Simulation summary

Formula; Case; Method; Remark; Harmonic normal-mode frequency [cm^-1]; Harmonic vibrational frequency upon H-to-D isotopic substitution [cm^-1]
α-cristobalite SiO₂(101) with a single-silanol density of 4.9 nm⁻²; "band of the antisymmetric Si-C stretch of CH3 bonded to Si (mixed with the rock of CH3 bonded to Si; skeletal bend at Si bonded to two C, N and O; one mode per cell) at the reacting site after the step O-H* + SiMe2(NMe2)2 → O-SiMe2(NMe2)* + HNMe2, 1.6 nm² supercell"; r2SCAN+rVV10; "such values missed their lab check in r2SCAN+rVV10; the product may have lower forms"; 807; 724